| Crystal | Case | Functional | Remark | Result |
|---|---|---|---|---|
| Zn and Ti co-doped wurtzite GaN (8.33% and 8.33% of cation sites, respectively) | (0001)-oriented film at 0% biaxial strain, single Ga$_{40}$Zn$_4$Ti$_4$N$_{48}$ special quasirandom structure | DFT (LDA) | the same calculation in r2SCAN+rVV10 missed its lab check | ε∞ (E ⊥ c) 6.13; ε$_∞$,∥ 6.51 |
| gas-phase dissociative ionization e⁻ + ZnMe(NHtBu) → ZnMe + NHtBu⁺ (rearranged) + 2 e⁻ | - | B2GP-PLYP-D3(BJ)//ωB97X-D3(BJ) | not checked against measurements | thermodynamic threshold (T = 0 K) 8.30 eV |
| tetragonal (P42/nmc) ZrO2 with Sc on 6.25% of the cation sites and compensating vacancies on 1.56% of the O sites | clamped to the polar phase's (001) plane at 0% biaxial strain, in its own lowest orientation, one quasi-random Zr30Sc2O63 cell | r2SCAN+rVV10 | - | average Bader charge per Sc atom 2.12 e; average Bader charge per Zr atom 2.69 e; average Bader charge per O atom -1.35 e |
| amorphous SiC:H with a hydrogen content of 42 at.% (simulation cell Si$_{40}$C$_{44}$H$_{60}$) | reaction Si-CH3 + HF → Si-F + CH4 of one molecule with one Si-CH3 bond, at one 1.85 Å bond chosen for a low-lying TS, where the attacked Si has 4 C neighbors and the leaving C has 3 H and 1 Si, at 105°, 111° and 116° to the bond | PBE0-D3(BJ) on r2SCAN+rVV10 geometries | not checked against measurements; the glass is a bond-switching model | ΔE(free molecule + empty glass → pre-reaction complex) -0.37 eV |
| alpha-cristobalite SiO$_2$ (101) surface, single silanol coverage 4.9 /nm² | reaction O-AlMeCl* + NH3 → O-AlCl(NH2)* + CH4 (co-reactant's ligand exchange; following O-H* + AlMe2Cl → O-AlMeCl* + CH4; the grafted Al is bonded to one O and one OH of the surface), slab model with a 1.63 nm² lateral cell | r2SCAN+rVV10 | the saddle covers only part of the step | TS distance between the Al and N atoms that become bonded 1.92 Å; TS distance between the H and O atoms that become bonded 1.74 Å; TS distance between the H and C atoms that become bonded 1.26 Å; TS bond length of the N–H bond that is cleaved 1.05 Å; TS bond length of the O–H bond that is cleaved 1.42 Å; TS bond length of the Al–C bond that is cleaved 2.06 Å |
| adsorbate-free W (110) facet | surface W atom (bonded to 10 W, and to N and Si of the adsorbate; 0.1 Å above the adsorbate-free surface's top heavy atom) beside reacted SiH3(NiPr2) (split into C6H16NSi (on W) and H (on W)), areal coverage of 0.88 per square nanometer | r2SCAN+rVV10 | other products may be lower | smallest bond length d(W–W) 2.70 Å; longest W-W bond distance 3.21 Å; W–N bond length to the adsorbate 2.32 Å; W–Si bond length to the adsorbate 2.76 Å |
| SiGe (F-43m) with In on 1.56% of the Si sites (3.7×10²⁰ cm⁻³) | ordered alloy, periodic array of neutral dopants, at the undoped r2SCAN lattice, no spin-orbit coupling | TASK on r2SCAN geometries | not checked against measurements | change in energy with doping of the lowest level arising from valence band edge splitting -0.528 eV; spectral weight carried by the lowest component of the split valence band maximum 11 %; doping-induced shift of the second-lowest VBM-derived level 0.118 eV; weight of the second-lowest split VBM level in the spectral function 88 % |
| surface reaction HCOOH_ads → CHOH_ads + O_ads on Mo(110) with 5.3 × 10¹⁴ cm⁻² of preadsorbed Br | slab area 1.12 × 10⁻¹⁴ cm² per cell | harmonic transition-state theory on RPBE//rev-vdW-DF2 | the barrier may be too high, as the path starts above the reactants' lowest state; any barrier to entering the layer is left out | log₁₀ of the reaction probability per gas-surface collision at 300 °C, without blocking by the layer -9.0 |